GGA-PBEsol run on BaSr2Sc4O9 [R-3m] finished: formation energy = -3.34 eV/atom
MACE-MPA-0 (machine-learned potential) run on ordered BeZn0.5Hg2.5S4 [C2] finished: formation energy = -0.42 eV/atom
r²SCAN run on ordered Sn0.5Ge0.2Si0.3 [Imm2] finished: formation energy = 0.13 eV/atom
r2SCAN+D3(BJ) run on V2Se5 [Pmmn] finished: formation energy = -0.40 eV/atom
rMS-RPBEl run on Pb2SnS3 [Pmmn] finished: formation energy = -0.37 eV/atom
PET-OMat-S (machine-learned potential) run on Co5Si6 [Immm] finished: formation energy = -0.41 eV/atom
HSE run on CoLiC2O6 [R-3] finished: formation energy = -1.55 eV/atom
WC run on Ga2Hg2Y [I4/mmm] (remark: doubtful: it includes the strain energy of another functional's geometry) finished: formation energy = -0.39 eV/atom
MACE-MPA-0 (machine-learned potential) run on BeO2 [Pa-3] finished: formation energy = -1.34 eV/atom
rSCAN run on ordered In0.4Ga0.6P0.8As0.2 [R3m] (remark: doubtful: it includes the strain energy of another functional's geometry) finished: formation energy = -0.41 eV/atom
GGA-PBEsol run on Au2MnLi [Fm-3m] finished: formation energy = -0.23 eV/atom
r²SCAN run on Bi3Mg4SbO14 [C2/m] finished: formation energy = -1.66 eV/atom
DFT-LDA run on AuCoNi2Se8 [C2/m] (remark: doubtful: it includes the strain energy of another functional's geometry) finished: formation energy = -0.16 eV/atom
PET-OMat-S (machine-learned potential) run on AlZnSbS [R3m] finished: formation energy = -0.43 eV/atom
r²SCAN run on Sn3Au2Ni2 [Amm2] finished: formation energy = 0.08 eV/atom
TM run on NaCu2LaP2 [P-3m1] (remark: doubtful: it includes the strain energy of another functional's geometry) finished: formation energy = -0.69 eV/atom